crystal; space group; method; enthalpy of formation [eV atom⁻¹]
Na4Ga4As3P; P1; r²SCAN; -0.51